compound, space group, functional, result
Sr₂Zn₂O₂SeS, P3m1, r²SCAN shifted to the HSE06 gap, onset of direct absorption at 1 per μm 3.22 eV; theoretical onset above band gap 0.12 eV; onset of direct absorption at 10 per μm 3.95 eV; direct absorption at 589 nm 0.00 per μm; efficiency of an ideal solar cell 0.5 μm thick by direct absorption 2.3 %
Ca₂Cu₆Ge₅ (calcium copper germanide), I4/mmm, r2SCAN, nearest neighbours (Cu–Ge) 2.42 Å; nearest neighbours (Ca–Ge) 3.15 Å
Cu₂RhF₆ (copper rhodium fluoride), Pnnm, r2SCAN, elastic constant (C44) 22.0 GPa; elastic constant (C55) 17.4 GPa; elastic constant (C66) 15.5 GPa
C₃H₇O₂N, P-1, r²SCAN+rVV10, energy above hull 107 meV/atom; cohesive energy 4.35 eV/atom; density 1.31 g/cm³